r2SCAN gives Al2PAs (R3m) (remark: doubtful: it includes the strain energy of another functional's geometry) an enthalpy of formation of -0.68 eV per atom. optB88-vdW gives a sheet of WMoTe2Se2 an enthalpy of formation of -0.29 eV per atom. PET-OMat-S (machine-learned potential) predicts that an isolated sheet of MnPSe3 (R-3) (layer number N = 1) (remark: not the ground state; doubtful: it includes the strain energy of another functional's geometry) has an enthalpy of formation of -0.27 eV per atom. LDA predicts that CuNiSe2S2 (P2/m) (remark: doubtful: it includes the strain energy of another functional's geometry) has an enthalpy of formation of -0.27 eV per atom. r2SCAN predicts that epsilon-Cu3Sb has an enthalpy of formation of 0.10 eV per atom. Measurements on Cu3Sb (phase not stated) find a formation enthalpy of -2.5 kcal/mol (298 K). r2SCAN predicts that Y2La4O9 (C2/m) (remark: doubtful: it includes the strain energy of another functional's geometry) has an enthalpy of formation of -3.79 eV per atom. LDA predicts that ZnCd3Se3S (Pm) has an enthalpy of formation of -0.60 eV per atom. MS2 predicts that K3NaTe2O6 (P-3) (remark: doubtful: it includes the strain energy of another functional's geometry) has an enthalpy of formation of -1.62 eV per atom. PBEsol gives Cu2GeSe4 (I-42m) an enthalpy of formation of -0.15 eV per atom. PET-OMAD-S (machine-learned potential) gives W4MoN5 (Amm2) an enthalpy of formation of -0.35 eV per atom. PBE+rVV10L gives GaInAl2P3As (Cm) (remark: doubtful: it includes the strain energy of another functional's geometry) an enthalpy of formation of -0.40 eV per atom. r2SCAN gives Pb6SeTe5 (P-3m1) an enthalpy of formation of -0.54 eV per atom.